Computed values

Ba₂InSbTe₅ in Pnma by r2SCAN+rVV10 shifted to the HSE06 gap -> long-wavelength refractive index 3.22, optical permittivity ε_opt 10.4, n at 589 nm 3.88, birefringence in the long-wavelength limit 0.439, birefringence (λ = 589 nm) 0.842, direct absorption edge (α = 1 μm⁻¹) 1.57 eV
Hf₄S in P2/c by DFT-r2SCAN -> rigidity modulus 64.9 GPa, modulus of elasticity 165 GPa, Poisson's ratio ν 0.27, calculated density 11.7 g/cm³, bulk modulus 122 GPa, universal elastic anisotropy index 0.69
Sr₂YbMoO₆ in P2₁/c by r2SCAN+U -> effective hole mass along a direction tilted 16° from the normal to the a–b plane 2.7 m_e, b-axis hole mass m_h,b 4.2 m_e, hole effective mass at 16° from the a axis 12 m_e
WPdPt in Imm2 by DFT-r2SCAN -> minimum palladium–platinum bond distance d_min 2.71 angstrom, minimum tungsten–palladium bond distance d_min 2.75 angstrom